Within rev-vdW-DF2, an ordered monolayer of the thiol C18H38S (R-SH → RS* + ½ H2, R = octadecyl) on clean copper (100) surface (packing density 3.94 molecules/nm², 1 per supercell) (remark: without the metal adatoms that real thiolates bind) is found to have a number of gauche dihedrals in the tail chains of 0 per cell, an average number of bonds to the surface of 4 per molecule and an average S–Cu bond length (molecule–surface) of 2.39 Å.

Within rev-vdW-DF2, an ordered monolayer of the alcohol C8H18O (R-OH → RO* + H*, R = octyl, H* on a surface anion) on alpha-phase Al2O3 with a clean exposed (0001) plane (packing density 5.11 molecules/nm², 1 per supercell) is found to have a number of gauche dihedrals in the tail chains of 0 per cell, an average number of bonds to the surface of 1 per molecule and an adsorbate–surface O–Al bond length of 1.71 Å.